Calculated properties

At the RPBE on r2SCAN geometries level, Pt on W's site in amorphous WN (mean over sites) (remark: not checked against measurements; a learned potential made the glass; some hops end in hardly any well; some hops differ from the host atom's; some hops don't start from their lowest state; sites were chosen for an easy hop of the host's atom) shows an activation energy of the vacancy hop relative to W's own (barrier difference less binding) of -0.09 eV. At the r2SCAN+rVV10 level, the Ru_2 cluster on α-cristobalite SiO2(101) with 4.9 Si-CH3 groups per nm² (lowest flat-lying form) (remark: its magnetic state differs between methods; the flat form isn't level) shows a shortest Ru-Ru distance within the cluster of 2.16 Å, a shortest distance to a surface H atom of 1.97 Å, a net Bader charge on the cluster of 0.07 e, a net Hirshfeld spin moment on the cluster of 2.1 μB and an adhesion energy against the free cluster frozen in this shape (positive if bound) of 0.47 eV. According to harmonic transition-state theory on RPBE//rev-vdW-DF2, CH3N(CH2)NH2* dissociation to CH2N(CH2)NH2* + H* at the (111) surface of copper has a log10 of the forward rate constant in s⁻¹ (200 °C) of 7.5, a log10 of the forward rate constant in s⁻¹ (300 °C) of 8.7, a log10 of the forward rate constant in s⁻¹ (400 °C) of 9.6 and a log10 of the backward rate constant in s⁻¹ (300 °C, per site at unit coverages) of 12.4. According to ωB97X-D3(BJ), an intermediate in the gas-phase ligand-exchange reaction RhCl(PF3)2 + SiH2Cl2 → RhH(PF3)2 + SiHCl3 (singlet, whose only reacting bonds are the old Rh-Cl and the new Rh-H) has a Si-Cl distance (bond that the reaction forms) of 3.10 Å and a Si-Cl Mayer bond order (bond that the reaction forms) of 0.06. According to transition-state theory on rev-vdW-DF2//r2SCAN+rVV10, the reaction N-H* + RuCp2 → N-Ru(C5H5)* + CpH (RuCp2 = bis(cyclopentadienyl)ruthenium) at a full inhibitor layer of butanal (bound by butanal → C4H8O*; 0.9 per nm²) on amorphous Si3N4 with 4.3×10¹⁴ cm⁻² NH2 and 4.3×10¹⁴ cm⁻² NH (1.16 nm² cell, gas at 10 Pa) (remark: not checked against measurements; its edge-sharing tetrahedra may be unusually reactive; one patch of a glass that a learned potential made; the slab has a lower form; with estimated vibrations) has a Arrhenius activation energy of the reaction from the adsorbed state (250 °C) of 2.29 eV, a log10 of the rate constant of the reaction from the adsorbed state in s⁻¹ (250 °C) of -10.3, a log10 of the reverse rate constant in s⁻¹ (250 °C) of 7.6, a Arrhenius activation energy of desorption of the gaseous product (250 °C) of 1.05 eV, a log10 of the rate constant of desorption of the gaseous product in s⁻¹ (250 °C) of 8.3 and a log10 of the reaction probability per collision (250 °C) of -20.1. According to r2SCAN with HSE06 band edges, N_O in alpha-gallium sesquioxide (remark: this method missed its lab check on levels) has a zero phonon line (electron capture at charge 0) of 2.32 eV, a relaxation energy (electron capture at charge 0) of 1.12 eV, a mean phonon energy (electron capture at charge 0) of 57 meV, a lower bound on the Huang Rhys factor (electron capture at charge 0) of 19.6, a classical barrier to nonradiative capture (electron capture at charge 0) of 0.32 eV and an emission width at 300 K (electron capture at charge 0) of 0.67 eV. At the transition-state theory on PBE0-D3(BJ) on r2SCAN+rVV10 geometries level, one Kr atom in porous organosilicate glass (SiCOH) with two methyl groups to three Si (modelled as Si27C18O45H54) (remark: not checked against measurements; the glass is a bond-switching model; uncertain by an order of magnitude or more; a real film may be far more permeable; in some cells what the saddle joins is unconfirmed, or a lower path may be missing, or the top is approximate, as no saddle converged) shows a log10 of the permeability in mol/(m s Pa) (dilute gas, 25 °C, median over 5 cells) of -11.4, a log10 of the permeability in mol/(m s Pa) (dilute gas, 200 °C, median over 5 cells) of -12.1 and a log10 of the permeability in mol/(m s Pa) (dilute gas, 400 °C, median over 5 cells) of -12.4. According to CCSD(T)//ωB97X-D3(BJ), dissociative electron attachment to gas-phase CHFI2 yielding F⁻ and CHI2 (remark: not checked against measurements) has a thermochemical threshold energy at 0 K of 1.04 eV.